Calculated properties

We ran LDA on ordered Cd0.2Zn0.8Te (space group R3m) and found that its electron effective mass is 0.07 mₑ.